Calculated properties

compound & symmetry & theory & result \\
\hline
InCu4Lu & No. 216 & rev-vdW-DF2 & volume 15.1 Å³/atom \\
Mg2SiGeP4 & No. 82 & DFT-HSE06 & electron effective mass 0.36 m_0 \\